{"formula": "amorphous Si3N4 with NH2 and NH surface densities of 4.3 and 4.3 nm⁻²", "case": "etch step (*N)2SiF2 + H2O(g) → (*N)SiF2(OH) + *NH (H2O breaking the Si-N back bond; once the site has reacted with 1 HF; the site also has a dative bond to *NH), at the Si that starts bonded to F at 1.64, F at 1.68, N at 1.86, N at 1.96 and N at 1.97 Å, whose 1.96 Å bond breaks, 1.16 nm² cell", "xc": "r2SCAN+rVV10", "remark": "one patch of a glass that a learned potential made; one site of one small amorphous model; the saddle covers only a later part of the step; the surface is metastable, as it has a lower form", "Si-O distance at the transition state (a bond that the reaction forms) [Å]": 2.12, "N-H distance at the transition state (a bond that the reaction forms) [Å]": 1.45, "scissile O–H bond length in the transition structure [angstrom]": 1.11, "scissile Si–N bond length in the transition structure [angstrom]": 2.69, "lower bound for the imaginary wavenumber at the transition state [1/cm]": 394}